Simulation summary

## SiH4(ads) on Rh(211) with an initial acetylacetonate coverage of 1.7 per nm², 1.78 nm² cell, acac: acetylacetonate
optB88-vdW//rev-vdW-DF2 results
remark: the same calculation in rev-vdW-DF2 missed its lab check on clean surfaces; an adsorbed state may be short-lived; only a state on top of the layer, and a chemisorbed one may have been missed; it may split as it lands
adsorption energy (negative if bound): -0.34 eV

## H_i defect in amorphous In-Ga-Sn oxide, cation ratio In:Ga:Sn = 4:1:1, defect charge -1, H bridging two In at 1.82 and 2.17 Å, H to nearest O 2.57 Å
DFT-r2SCAN results
remark: a learned potential made the glass; this method's wavenumbers just missed their lab check
highest harmonic wavenumber of H: 1449 cm-1
Bader charge of H: -0.44 e

## bare GaP(110) surface, etch step (*P)2(*PBr)GaBr → the surface without it + GaBr(g) (GaBr leaving; once the site has reacted with 1 Br2), 1.25 nm² supercell
HSE06-D3(BJ)//r2SCAN+rVV10 results
remark: not checked against measurements; a spin crossing wasn't calculated; it's only for a move to another site; the saddle may be that of another motion
overall barrier (largest rise from any state to a later one, desorption included): 3.38 eV

## monoclinic HfO2 (space group P21/c), C on O's site next to W on Hf's site, charge -2, spin 1, on the O site with 4 Hf at a mean 2.20 Å, about C1 symmetry, nucleus: Hf with 7 O at 2.03 to 2.27 Å, 3.92 Å from the atom with the most spin
DD-PBE0 on HSE06 geometries results
net spin on the atom (in its Voronoi cell): 0.009 electrons

## amorphous InGaZnO_x (In/Ga/Zn molar ratio 1/3/2), Ga atom (bonded to 4 O; 3.96 Å from the defect) at interstitial H (charge +1; as a hydroxyl; nearest metals Zn at 2.3 Å, Ga at 2.3 Å, Zn at 2.8 Å, Ga at 2.9 Å and Ga at 3.0 Å)
LAK on r2SCAN geometries results
remark: such values missed their lab check; a learned potential made the glass; includes a lasting rearrangement of the glass
quadrupole coupling C_Q of ⁷¹Ga: 11.8 MHz

## aluminium nitride (AlN), substitutional osmium impurity at the aluminum site, charge 0, spin 1/2, about Cs symmetry, nucleus: Al with 4 N at 1.89 to 1.92 Å, 3.3 Å from the atom with the most spin, mean of 2 alike
DD-PBE0 on HSE06 geometries results
remark: the isotropic part lacks core polarization
isotropic ²⁷Al hyperfine coupling a: 3.82 MHz
axial ²⁷Al hyperfine coupling b (A∥ = a + 2b): 0.53 MHz

## Hhfac adsorbed on Ir(100), Hhfac: hexafluoroacetylacetone (enol)
r2SCAN+rVV10//rev-vdW-DF2 results
remark: the same calculation in rev-vdW-DF2 missed its lab check
adsorption energy (negative if bound): -3.06 eV
formation energy (against H2O(g), CH4(g), HF(g) and H2(g)): 7.50 eV

## bare, unpassivated (101) surface of the anatase polymorph of TiO2, Al atom (bonded to 3 C, and to O of the surface) of intact adsorbed AlMe3, surface coverage 0.86 nm⁻²
r2SCAN ΔSCF on r2SCAN+rVV10 geometries results
remark: not checked against measurements
core-level Al 2p3/2 binding-energy shift (relative to Al bonded to 3 C in gaseous AlMe3): -1.56 eV
initial-state part of the Al 2p3/2 shift (relative to Al bonded to 3 C in gaseous AlMe3): -0.03 eV
final-state (screening) part of the Al 2p3/2 shift (relative to Al bonded to 3 C in gaseous AlMe3): -1.53 eV